Computed values

ditantalum silicide (I4/mcm, #140), free-standing [001] nanowire (d = 0.85 nm), wire stoichiometry Ta$_{12}$Si$_6$, 18 atoms in the 1D unit cell, temperature 300 K, axial current flow | RPBE on rescaled r2SCAN geometries (remark: not checked against measurements; functionals differ widely on its moments) | ballistic conductance: 2.78 G₀ | ballistic conductance per cross-sectional area: 0.371 ×10¹⁵ S/m² | ratio to the bulk's ballistic conductance per area: 0.747 | ratio to the bulk's conductivity (at the same constant relaxation time): 0.370 | share of the ballistic conductance in the majority spin channel: 35 %
a-GaZnO (Ga:Zn = 1:1), Zn atom (bonded to 4 O; 3.74 Å from the defect) at an O vacancy (charge 0; the missing O was bonded to 1 Ga and 2 Zn; nearest metals Zn at 1.4 Å, Ga at 1.7 Å, Zn at 1.9 Å, Ga at 3.1 Å and Ga at 3.4 Å) | DFT (r2SCAN) (remark: such values missed their lab check; a learned potential made the glass) | quadrupole coupling C_Q of ⁶⁷Zn: 38.3 MHz | field-gradient asymmetry η: 0.12
first transition state in the aqueous cleavage of the Si-Ge bond of Si(GeH3)(OH)2-GeH3 (a cluster model of SiGe) by HF with HCl, 3 further explicit waters, etchant at 1 mol/L, its parts already together, associative path; at this point: Si-F forms and H transfer | B3LYP-D4/C-PCM | magnitude of the imaginary frequency: 196 cm-1
a-GaZnO (Ga:Zn = 1:5), O atom (neighbours Ga at 1.85 Å (which has 4 O), Zn at 1.91 Å (4 O), Zn at 2.04 Å (4 O), Zn at 2.09 Å (4 O)), non-defective cell, melt-quench realization 5, spectrum broadened by 1 eV, photon energies calibrated using the experimental ZnO peak | r2SCAN with half a core hole (remark: not checked against measurements; a learned potential made the glass) | peak cross-section of the O K-edge absorption (1st of 2 peaks): 1.01 Mb | peak cross-section of the O K-edge absorption (2nd of 2 peaks): 1.38 Mb
ZrO$_2$:(Nb,N) in the polar Pca2₁ phase, 6.25% cation-site Nb and 3.12% anion-site N, stress-free, single Zr$_{30}$Nb$_2$O$_{62}$N$_2$ special quasirandom structure, collective polarization reversal through the Pbcm intermediate with oxygen crossing the cation planes | DFT (r2SCAN) (remark: the same calculation in r2SCAN+rVV10 missed its lab check; real films switch at far lower fields) | intrinsic coercive field from the path's steepest slope (forward): 14.3 MV/cm | intrinsic coercive field from the path's steepest slope (backward): 13.7 MV/cm
gaseous NCl2Br, name: bromodichloroamine | G0W0@ωB97X-D3(BJ)//ωB97X-D3(BJ) | binding energy of occupied level 1 (counted from the highest, with levels of like energy grouped): 10.3 eV | binding energy of occupied level 2 (counted from the highest, with levels of like energy grouped): 11.2 eV | binding energy of occupied level 3 (counted from the highest, with levels of like energy grouped): 11.5 eV | binding energy of occupied level 4 (counted from the highest, with levels of like energy grouped): 12.1 eV | binding energy of occupied level 5 (counted from the highest, with levels of like energy grouped): 12.9 eV | binding energy of occupied level 6 (counted from the highest, with levels of like energy grouped): 15.4 eV
antipolar orthorhombic (Pbca) HfO2 with N on 3.12% of the anion sites and F on 3.12% of the anion sites, Hf$_{32}$O$_{60}$N$_2$F$_2$ supercell, cell shape and volume relaxed to zero stress | DFT (LDA) (remark: not checked against measurements) | shortest edge of the pseudocubic cell: 4.958 Å | middle edge of the pseudocubic cell: 5.018 Å | longest edge of the pseudocubic cell: 5.176 Å
2H-phase MoTe$_2$ (P63/mmc) with 1.56% Br-for-Te substitution (dopant concentration 4.1×10²⁰ cm⁻³), bulk layered crystal, periodic neutral dopants, undoped r2SCAN+rVV10 lattice, site symmetry 3m, no SOC | LAK on r2SCAN+rVV10 geometries (remark: the same calculation in HSE06 missed its lab check; another form is close in energy, and other methods may prefer it; the sampled k-points may miss some valleys) | optical effective mass of the electrons: 0.628 m_e | unscreened plasma energy: 0.944 eV
RhCl(CO)2 adsorbed on Rh(111) precovered with 15.9 Zn per nm², 1.01 nm² cell | rev-vdW-DF2 (remark: this method missed its lab check on clean surfaces; it may split as it lands) | adsorption energy (negative if bound): -2.18 eV | change in adsorption energy from the clean surface (positive if weaker): 1.40 eV
polar orthorhombic (Pca21) Hf$_{0.5}$Zr$_{0.5}$O$_2$ with Ba on 3.12% of the cation sites and compensating vacancies on 1.56% of the O sites, epitaxially strained to the (111) plane of the polar phase at 0% biaxial strain, in its own lowest-energy orientation, single Zr$_{16}$Hf$_{15}$BaO$_{63}$ SQS | r2SCAN+rVV10 | mean Bader charge of Ba: 1.53 e | mean Bader charge of Hf: 2.73 e | mean Bader charge of Zr: 2.68 e | mean Bader charge of O: -1.35 e
tantalum mononitride (P$\bar{6}$2m, #189), V_Ta–S complex, minimum-energy site among the crystallographically distinct Ta positions | DFT (r2SCAN) (remark: not checked against measurements; the small cell strains the interstitial, raising its energy; includes the vacancy's move to another kind of site) | log10 of the vacancies per host atom needed to trap half of the S (100 °C): -29.3 | log10 of the vacancies per host atom needed to trap half of the S (400 °C): -16.4 | log10 of the vacancies per host atom needed to trap half of the S (800 °C): -10.5
bare monoclinic ZrO2(-111), surface O atom (bonded to 3 Zr, and to Zn of the adsorbate; 0.3 Å below the adsorbate-free surface's top heavy atom) beside the adsorbed product of the step ZnEt* → Zn* + Et* (earlier: ZnEt2 dissociates at its bond to Et), coverage 0.75 per nm² | r2SCAN on r2SCAN+rVV10 geometries (remark: the product may have lower forms) | Bader charge of O (ground state): -1.36 e | Bader charge of O (with the core hole, counting its charge): -0.84 e
single Re atom on S-deficient freestanding monolayer 1T-HfS$_2$, one S atom removed from the top surface, TS for passing through the sheet | r2SCAN+rVV10 | height above the sheet's mid-plane: 0.03 Å | Bader charge of Re: -0.33 e | Hirshfeld moment of Re: 0.44 μB | net spin moment: 1 μB | shortest Re-Hf distance: 2.40 Å | shortest Re-S distance: 2.42 Å
α-quartz SiO2(10-10) with 7.6 vicinal silanols per nm², ordered monolayer of the aminosilane C8H21NSi (O-H* + R-SiMe2(NMe2) → O-SiMe2R* + HNMe2, R = butyl), 2-molecule cell, 2.55 molecules/nm² | optB88-vdW on rev-vdW-DF2 geometries (remark: this kind of calculation missed its lab check; such changes were mostly too negative) | change in work function on coating (the step in the vacuum level, with no band bending): -1.11 eV
(Mg, Ge) co-doped layered hexagonal GaN with 8.33% Mg and 8.33% Ge on the cation sites, layers held flat, stress-free, Ga$_{40}$Mg$_4$Ge$_4$N$_{48}$ SQS supercell, one configuration | DFT-PBEsol (remark: not checked against measurements) | lattice constant a: 3.329 Å | lattice constant c: 4.647 Å
reaction Cu(hfac)(cod)* → Cu(CF3C(O)CC(CF3)O)(cod)* + H* on Al-terminated θ-CuAl2(001) precovered with 1.6 CH3CH(CH2)CH3 per nm², 1.83 nm² cell, cod: 1,5-cyclooctadiene, hfac: hexafluoroacetylacetonate | harmonic transition-state theory on r2SCAN+rVV10//rev-vdW-DF2 (remark: the same calculation in rev-vdW-DF2 missed its lab check on clean surfaces' barriers; the surface itself rearranges; an adsorbed state may be short-lived; it may split as it lands; the layer has a lower arrangement that the search missed; the layer rearranges into a lower form than its reference; may be too fast, as any rise to the separated fragments isn't counted) | log10 of the forward rate constant in s⁻¹ (200 °C): -9.6 | log10 of the forward rate constant in s⁻¹ (300 °C): -5.5 | log10 of the forward rate constant in s⁻¹ (400 °C): -2.6